Calculated properties

F_O in low-density a-InGaZnO₄ (4.75 g/cm³) (mean over sites) was studied in HISS (remark: a learned potential made the glass; not checked against measurements; the sites that gave a value needn't be typical), where its ΔE_rxn of O vacancy filling (½F₂ reference, charge +2 → +1, EF = EC, negative when favored) equals -5.67 eV.

Within HSE06 hybrid DFT, the O-site F dopant in amorphous InGaZnO (In/Ga/Zn = 3/1/2) (at an O site originally bonded to In at 2.03 Å, In at 2.05 Å, In at 2.08 Å) (remark: a learned potential made the glass; not checked against measurements; one site in one model) is found to have a ΔE_rxn of O vacancy filling (½F₂ reference, charge 0 → +1, EF = EC, negative when favored) of -4.24 eV and a ΔE_rxn of O vacancy filling (½F₂ reference, charge +2 → +1, EF = EC, negative when favored) of -5.26 eV.